cubic TiVRuAl [F4̄3m, #216]
functional: DFT (r2SCAN)
rigidity modulus: 81 GPa
E-modulus: 211 GPa